Calculations on the Hf-vacancy pair (Hf$_\text{Al}$–V$_\text{Al}$) in α-alumina in R$\bar{3}$c (charge -3, spin 1/2, about C1 symmetry, nucleus: Al with 6 O at 1.81 to 2.00 Å, 3.42 Å from the atom with the most spin) with DD-PBE0 on HSE06 geometries (remark: the isotropic part lacks core polarization) yield an isotropic component of the aluminum-27 hyperfine interaction of 19.4 MHz and a ²⁷Al anisotropic hyperfine constant b (A∥ = a + 2b) of 0.86 MHz.
Calculations on the Mg-vacancy pair (Mg$_\text{Al}$–V$_\text{Al}$) in 2H-aluminum nitride (charge -1, spin 3/2, about Cs symmetry, nucleus: Al with 4 N at 1.87 to 1.89 Å, 3.74 Å from the atom with the most spin, mean of 2 alike) with DFT-HSE06 (remark: the isotropic part lacks core polarization) yield an isotropic component of the aluminum-27 hyperfine interaction of -8.86 MHz and a ²⁷Al anisotropic hyperfine constant b (A∥ = a + 2b) of 0.36 MHz.